Crystal  Space group  Functional  Formation energy [eV/atom]
monoclinic Na4WO5  C2/m  DFT (r2SCAN)  -2.17
tetragonal TiIn2C  P4/nmm  DFT (r2SCAN)  -0.47
Li25CaBi9  P63/mcm  r²SCAN+rVV10  -0.63
FeReF7  P1  r²SCAN+U+rVV10  -2.36
monoclinic Cu4WO5  C2/m  DFT (r2SCAN)  -1.13
hexagonal V3MnB8  P6/mmm  DFT (r2SCAN)  -0.64
cubic AgBiTeSe  F-43m  r²SCAN+rVV10  -0.24
Ga2HfO5  C2/c  DFT (r2SCAN)  -2.65
GeNb2O7  P-1  r²SCAN+rVV10  -2.59
ThCrSiN  P4/nmm  DFT (r2SCAN)  -0.95
tetragonal GeSeS3  I-42m  r²SCAN+rVV10  -0.17
tetragonal K4Mg2TiIrO6F6  I4/mmm  r²SCAN+rVV10  -2.78